compound; space group; system; theory; remark; energy above its best site at the step [eV]
Ir; Fm-3m, No. 225; adsorbed N* on the (111) facet, ideal (332) stepped surface with 12.5 Å wide terraces and close-packed B steps bearing a triangular microfacet, N at the step every 8.1 Å, bound to 1 terrace Ir, 1 Ir of the step edge and 2 Ir at the bottom of the step; PBEsol; "not checked against measurements; on a coarse k-mesh; may be a saddle"; 0.91